amorphous HfO2 with 6.7×10¹⁴ OH/cm², tricarbonyl(trimethylenemethane)ruthenium adsorbed on a full inhibitor layer of acetic acid (bound by AcOH + OH* → C2H3O2* + H2O; 6.7 per nm²), less one molecule per cell,, in-plane cell area 1.19 nm² by transition-state theory on r²SCAN+rVV10 (remark: not checked against measurements; one patch of a glass that a learned potential made; with estimated vibrations) → log10 k_des (k_des in s⁻¹) for desorption of the intact molecule at 150 °C 12.7